clean β-Si3N4 (0001) surface after reconstruction, recoil ejection of Si from the surface, outward normal impulse on the silicon atom, bound to the surface via 4 nitrogen neighbors and recessed 0.61 Å from the highest atom, recoil energy 19.68 eV, one trajectory in a 1.50 nm² cell at 0 K
functional: r²SCAN molecular dynamics
out-of-plane kinetic energy of the silicon atom at 4.74 fs: 17.06 eV
out-of-plane kinetic energy of the silicon atom at 9.93 fs: 14.47 eV
out-of-plane kinetic energy of the silicon atom at 14.57 fs: 12.43 eV
out-of-plane kinetic energy of the silicon atom at 20.62 fs: 10.17 eV
out-of-plane kinetic energy of the silicon atom at 27.5 fs: 7.37 eV
out-of-plane kinetic energy of the silicon atom at 34.11 fs: 5.63 eV